First-principles data

clean Mo(110), surface Mo atom (bonded to 10 Mo, and to O and C of the adsorbate; level with the adsorbate-free surface's top heavy atom; one of 2 alike) beside intact adsorbed RuCpEt(CO)2, surface coverage 0.89 nm⁻²
functional: RPBE ΔSCF on r²SCAN+rVV10 geometries
remark: its lab check passed, but had no case like this
Mo 3d5/2 core-electron binding energy (CEBE) from E_F on a scale anchored to one measured line: 227.79 eV
Mo 3d5/2 BE shift from the substrate signal: -0.11 eV